1. Zr2CuSb3 in P-4m2: r2SCAN+rVV10 energy width of the hyperbolic regime 0.05 eV, C* (CIE L*C*h) 2, perceptual lightness L* 71, a* 2, CIE b* 0.0, lowest plasma energy ħω_p over all polarisations 1.84 eV